DFT results

C12H14Cl2N2Zn in C2/c / r2SCAN+rVV10 shifted to the HSE06 gap / 589 nm refractive index for polarization 26° off the c-axis: 1.73 / refractive index n_b at 589 nm: 1.74 / index of refraction at 45° to the a-axis for a wavelength of 589 nm: 1.90
Na2MnPuS4 in P2/m / r2SCAN shifted to the HSE06 gap / index of refraction at 7° to the a-axis for a wavelength of 589 nm: 2.18 / index of refraction at 589 nm almost perpendicular to the ab-plane: 2.32 / refractive index n_b at 589 nm: 2.54
tartaric acid (C4H6O6) in P-1 / r2SCAN+rVV10 shifted to the HSE06 gap / index of refraction at 38° to the a-axis for a wavelength of 589 nm: 1.54 / 589 nm refractive index for polarization 41° off the c-axis: 1.66 / refractive index at 589 nm for light polarized at 43° to b: 1.67
CuLuBaTe2Se in Cmcm / r2SCAN+rVV10 shifted to the HSE06 gap / index of refraction along a at a wavelength of 589 nm: 3.10 / refractive index n_b at 589 nm: 3.15 / refractive index along the c axis at 589 nm: 3.03